Computed values

cubic GaAs in F-43m, beryllium interstitial at the Ga-core 90-degree Shockley partial, Burgers vector 1/6⟨112⟩, line along ⟨110⟩, glide plane (111), core structure: glide set, with the double-period reconstruction, one defect per 16.0 Å of line by dielectric-dependent r2SCAN hybrid on r2SCAN geometries (remark: the same calculation in r2SCAN missed its lab check in Si; includes the potential of a charged line, which depends on the cell) -> binding energy to the dislocation (positive if they attract, charge +2) 1.47 eV
cubic CdTe in F-43m, interstitial Ag at the Te core of the Frank partial of interstitial type, b = 1/3⟨111⟩, line direction ⟨110⟩, stacking fault on (111), lowest-energy core structure found, one defect per 18.5 Å of dislocation line by r2SCAN (remark: this method missed its lab check in Si; the clean core has a lower form, which was corrected for; includes the potential of a charged line, which depends on the cell) -> binding energy to the dislocation (positive if they attract, Fermi level 0.27 eV above the valence band) 0.69 eV, binding energy to the dislocation (positive if they attract, Fermi level 1.13 eV above the valence band) 1.51 eV
cubic Si in Fd-3m, Lomer edge dislocation with an Ca interstitial, Burgers vector 1/2⟨110⟩, line along ⟨110⟩, glide plane (001), core structure: 5/7 ring, one defect per 15.4 Å of line by HSE06 on r2SCAN geometries (remark: the same calculation in r2SCAN missed its lab check; the crystal between the cell's cores is strongly sheared) -> binding energy to the dislocation (positive if they attract, charge +2) 2.45 eV
cubic SiC in F-43m, substitutional Al on the Si site at the Si-core 90° Shockley partial, Burgers vector 1/6⟨112⟩, line along ⟨110⟩, glide plane (111), core structure: glide set, with the double-period reconstruction, one defect per 12.3 Å of line by r2SCAN (remark: this method missed its lab check in Si) -> binding energy to the dislocation (positive if they attract, Fermi level at mid-gap, charge +1 at the core and -1 in the bulk) 0.66 eV, binding energy to the dislocation (positive if they attract, charge -1) 0.59 eV
cubic BN in F-43m, nickel on the boron site at the undissociated screw dislocation, b = 1/2⟨110⟩, line direction ⟨110⟩, lowest-energy core structure found, one defect per 10.2 Å of line by HSE06 on r2SCAN geometries (remark: the same calculation in r2SCAN missed its lab check in Si) -> binding energy to the dislocation (positive if they attract, Fermi level 1.71 eV above the valence band) 1.80 eV, binding energy to the dislocation (positive if they attract, Fermi level 4.51 eV above the valence band) 2.05 eV
cubic GaP in F-43m, Si_Ga at the P core of the perfect 60° dislocation, Burgers vector 1/2⟨110⟩, line along ⟨110⟩, glide plane (111), core structure: glide set, with a 5/7 ring and a single period, one defect per 15.4 Å of line by HSE06 on r2SCAN geometries (remark: the same calculation in r2SCAN missed its lab check in Si; includes the potential of a charged line, which depends on the cell) -> binding energy to the dislocation (positive if they attract, Fermi level 0.68 eV above the valence band) 0.64 eV, binding energy to the dislocation (positive if they attract, Fermi level 1.51 eV above the valence band) 0.64 eV
cubic Al in Fm-3m, Nb_Al at the 60° 1/2⟨110⟩ dislocation, dislocation with b = 1/2⟨110⟩ lying along ⟨110⟩ in the (111) slip plane, defect–image distance 8.5 Å along the line by RPBE on PBEsol geometries (remark: the same calculation in r2SCAN missed its lab check; only the best place tried, as it's hardly bound or is repelled) -> binding energy to the dislocation (positive if they attract) -0.02 eV
hexagonal Ti in P63/mmc, substitutional Ru on the Ti site at a prismatic ⟨a⟩ edge dislocation, b = 1/3⟨11-20⟩, line direction [0001], slip plane (1-100), one defect per 9.2 Å of dislocation line by RPBE on PBEsol geometries (remark: the same calculation in r2SCAN missed its lab check in other metals) -> binding energy to the dislocation (positive if they attract) 0.96 eV